First-principles data

r2SCAN+rVV10 predicts that the reaction Si-CH3 + HCl → Si-Cl + CH4 of one molecule with one Si-CH3 bond in amorphous Si40C44H60 (SiC:H, [H] = 42 at.%) (at one 1.88 Å bond picked for a low transition state and as typical, with the attacked Si bonded to 4 C, and the leaving C to 3 H and 1 Si at angles of 106°, 108° and 120° to the bond, with the molecule beside it, before it reacts) (remark: the glass is a bond-switching model) has a separation between the Si under attack and the departing C of 1.89 angstrom, an internuclear distance r between the attacked silicon and the chlorine of the attacking molecule of 3.64 angstrom, a distance d(Cl–H) between the molecule's Cl and the H being transferred of 1.29 angstrom and a distance between the leaving-group carbon and the transferring hydrogen of 2.76 angstrom.
transition-state theory on r2SCAN+rVV10 gives the reaction MoO2Cl2 → MoO2Cl* + Cl* at a full inhibitor layer of benzaldehyde (bound by benzaldehyde → C7H5O* + ½ H2; 2.0 per nm²) on bare (110) face of molybdenum (1.54 nm² surface unit cell, gas-phase pressure of 10 Pa) (remark: not checked against measurements; the inhibitors move aside, over an unknown barrier; with estimated vibrations) a log10 of the forward rate per site in s⁻¹ at 400 °C, ignoring the reverse reaction of 3.7.
CCSD(T)//ωB97X-D3(BJ) predicts that electron-impact dissociative attachment of CBrI3 gas forming CI3 and Br⁻ (remark: not checked against measurements) has a minimum energy thermochemically required for the reaction at 0 K of -1.12 eV.
PBE0-D4//rev-vdW-DF2 gives solid Ti(C16H34N2O2)(OiPr)2 (C16H34N2O2 has SMILES CN(CCN(C)CC([O-])C(C)(C)C)CC([O-])C(C)(C)C) (molecular crystal, space group P-1, 2 formula units per primitive cell) (remark: the same calculation in rev-vdW-DF2 missed its lab check on differences between like compounds) a sublimation energy excluding zero-point and thermal contributions of 111.7 kJ/mol, a heat of sublimation at 298 K (approximated as static energy − 2RT) of 106.8 kJ/mol and a D4 contribution to ΔE_sub (static) of 131.2 kJ/mol.
scalar-relativistic CCSD(T) gives an isolated neutral Rb–Cs atom pair (lowest-energy state found, separate α and β spatial orbitals) (remark: unlike r2SCAN's) an excess of α over β electrons at an interatomic distance of 1.3 Å of 2 and an excess of α over β electrons at an interatomic distance of 1.5 Å of 0.00.
rev-vdW-DF2 gives the reaction AlH2(Me-amd)* → AlH(Me-amd)* + H* on Rh(111) (Me-amd: N,N'-dimethylacetamidinate) (remark: this method missed its lab check; the path may not begin at the reactant's pose; no saddle was found on the path) a peak energy of the proposed reaction pathway with respect to the gaseous reactant of -3.65 eV.
PBEsol gives P-for-Ni substitution at the (101) twin interface in MnP-type NiSi (one impurity atom per 1.01 nm²) (remark: not checked against measurements; the solute relaxes over 1 Å off that site) a solute binding energy at the most stable site relative to a substitutional site in bulk NiSi, negative if bound of -1.94 eV.
r2SCAN molecular dynamics gives a struck Si lattice atom in silicon (space group Fd-3m, no. 227) (4 Si nearest neighbours, 144-atom supercell at 0 K, initial velocity ~3° from [111] and 3° from the vector to one of those neighbours, aimed to miss the Si atom 2.4 Å ahead by 0.1 Å) a peak displacement of the struck atom (6.91 eV recoil) of 0.74 angstrom, a peak displacement of the struck atom (8.29 eV recoil) of 0.80 angstrom, a peak displacement of the struck atom (9.95 eV recoil) of 0.85 angstrom, a peak displacement of the struck atom (11.9 eV recoil) of 1.34 angstrom, a peak displacement of the struck atom (13.1 eV recoil) of 0.93 angstrom and a peak displacement of the struck atom (14.3 eV recoil) of 0.96 angstrom.